Calculated properties

When rhombohedral ordered In0.25Al0.75As0.5Sb0.5 (R3m) (on the lattice of InAl3P2Sb2) is calculated with hybrid DFT (HSE06), the calculated smallest direct gap is 1.340 eV.
When trigonal CaTlO6Br (P312) is calculated with DFT-PBEsol, the bulk modulus is 89 GPa.
We ran DFT (r2SCAN) on Mn3Fe2 (P4/mmm) (remark: doubtful: it relaxed to a cell whose proportions differ from the given one's by over 8%) and found that its energy of formation is 0.14 eV/atom.
When MoAlB4 (P6/mmm) is calculated with DFT-PBEsol, the lowest optical phonon at the zone centre (negative if imaginary) is 143.2 cm⁻¹, the resistivity from phonons at 300 K (in the basal plane) is 25.52 μΩ cm, the resistivity from phonons at 300 K (along c) is 20.73 μΩ cm, the electron-phonon coupling constant λ is 0.894 and the electrons' mean free path at 300 K is 4.486 nm.